Calculated properties

When SnNbMn2 (Fm-3m, cubic) (element: Sn) is calculated with r2SCAN, with a core hole, the mean Sn 3d5/2 BE (with core hole) is 485.21 eV and the range of Sn 3d5/2 core-level binding energies across sites is 0.00 eV.